Calculated properties

Within TASK, a missing Si atom near the SiO2/4H-SiC(11-20) interface (d = 0.7 Å into 4H-SiC (interface 1), bonds to 3 C + 1 O) (remark: one site in one model; a metastable level in HSE06; the defect moves or rebonds away from this site; includes a wider rearrangement of the stack; its rebonding leaves an atom further out short of a bond; the same calculation in HSE06 missed its lab check) is found to have a (0/-1) charge transition level above the VBM of 4H-SiC of 2.93 eV and a (-1/-2) charge transition level above the VBM of 4H-SiC of 2.07 eV.